DFT results

| Crystal | Symmetry | Case | Theory | Remark | Result |
|---|---|---|---|---|---|
| rhodium silicide (RhSi) | P2_13, #198 | B20 structure, tensile strain along [100] with all other stress components zero | RPBE | - | true tensile stress (at 1% tensile strain) 1.78 GPa; true tensile stress (at 2.5% tensile strain) 4.02 GPa; true tensile stress (at 3.8% tensile strain) 5.22 GPa; true tensile stress (at 4.4% tensile strain) 5.56 GPa; true tensile stress (at 5% tensile strain) 5.61 GPa; true tensile stress (at 5.6% tensile strain) 5.50 GPa |
| hafnium diboride (HfB2) | P6/mmm, #191 | AlB2 prototype, [0001] tensile loading, all other stresses zero | GGA-PBEsol | - | true tensile stress (at 30% tensile strain) 60.0 GPa; true tensile stress (at 32.5% tensile strain) 60.4 GPa; true tensile stress (at 35% tensile strain) 60.1 GPa; true tensile stress (at 37.5% tensile strain) 59.4 GPa; true tensile stress (at 40% tensile strain) 58.4 GPa |
| W | Im-3m | ordered alloy with Au on 1 of 16 W sites, neutral W15Au cell of symmetry Pm-3m, in tension along [100], other stresses relaxed | GGA-PBEsol | - | true tensile stress (at 1% tensile strain) 3.26 GPa; true tensile stress (at 2.5% tensile strain) 7.64 GPa; true tensile stress (at 5% tensile strain) 13.7 GPa; true tensile stress (at 7.5% tensile strain) 18.0 GPa; true tensile stress (at 8.8% tensile strain) 19.3 GPa; true tensile stress (at 10% tensile strain) 19.9 GPa |
| copper (Cu) | Fm-3m, #225 | ordered alloy with Bi substituting for 1 of 16 Cu atoms, Cu15Bi, no net charge, symmetry Im-3m, stretched along [110], other stresses zero | RPBE | - | true tensile stress (at 8.8% tensile strain) 2.76 GPa; true tensile stress (at 10% tensile strain) 2.32 GPa |
| indium phosphide (InP) | P6_3mc, #186 | wurtzite, uniaxial tension along [0001], all other stress components relaxed | RPBE | - | true tensile stress (at 1% tensile strain) 1.00 GPa; true tensile stress (at 2.5% tensile strain) 2.45 GPa; true tensile stress (at 5% tensile strain) 4.67 GPa; true tensile stress (at 7.5% tensile strain) 6.58 GPa; true tensile stress (at 10% tensile strain) 8.09 GPa; true tensile stress (at 12.5% tensile strain) 9.05 GPa |
| iron monoaluminide (FeAl) | Pm-3m, #221 | [110] tensile deformation with full transverse and shear relaxation | RPBE | past the first instability in r2SCAN | true tensile stress (at 7.5% tensile strain) 17.1 GPa; true tensile stress (at 10% tensile strain) 21.4 GPa; true tensile stress (at 12.5% tensile strain) 24.8 GPa; true tensile stress (at 15% tensile strain) 27.7 GPa; true tensile stress (at 17.5% tensile strain) 29.9 GPa; true tensile stress (at 20% tensile strain) 31.5 GPa |
| Mo | Im-3m | ordered alloy with Ge on 1 of 16 Mo sites, neutral Mo15Ge cell of symmetry Pm-3m, in tension along [100], other stresses relaxed | RPBE | - | true tensile stress (at 1% tensile strain) 2.95 GPa; true tensile stress (at 2.5% tensile strain) 7.03 GPa; true tensile stress (at 5% tensile strain) 13.0 GPa; true tensile stress (at 7.5% tensile strain) 17.5 GPa; true tensile stress (at 10% tensile strain) 20.8 GPa; true tensile stress (at 12.5% tensile strain) 22.1 GPa |
| zinc oxide (ZnO) | P6_3mc, #186 | wurtzite, [2-1-10] tension at a fixed hydrostatic pressure of 4 GPa, other stress components relaxed, stress and strain relative to the hydrostatic state | GGA-PBEsol | - | true tensile stress (at 1% tensile strain) 1.06 GPa; true tensile stress (at 2.5% tensile strain) 2.63 GPa; true tensile stress (at 5% tensile strain) 5.25 GPa; true tensile stress (at 7.5% tensile strain) 7.63 GPa; true tensile stress (at 10% tensile strain) 9.92 GPa; true tensile stress (at 12.5% tensile strain) 11.9 GPa |